Computed values

[LDA] Pt6NiIrSi8 (Cm) (remark: doubtful: it includes the strain energy of another functional's geometry): energy relative to the composition-weighted average of Pt3NiSi4 and Pt3IrSi4 in their Cm forms = 0.884 meV per atom